Computed values

formula & case & theory & remark & core-level Hf 4f7/2 binding energy (from the vacuum level of the adsorbate-free surface, calibrated to one measured line) [eV] \\
\hline
a-HfO$_2$ functionalized with OH at 6.7 groups/nm² & surface Hf atom (bonded to 6 O, and to N of the adsorbate; 3.2 Å below the adsorbate-free surface's top heavy atom) beside intact adsorbed SiMe3(NMe2), coverage 0.84 × 10¹⁴ cm⁻² & PBEsol ΔSCF on r2SCAN+rVV10 geometries & its lab check passed, but had no case like this; one small patch, and a learned potential made the glass; its calibration, in a metal, may not carry over; less sure for a transition metal in a compound & 20.43 \\